We ran HSE06 on ZnAl2GeSb4 (I-4) and found that its computed band gap is 0.62 eV.
We ran PBEsol on the (10-11) surface of NbN (R-3m) and found that its work function is 3.66 eV. In experiments on NbN (phase not stated), the work function is 3.92 eV.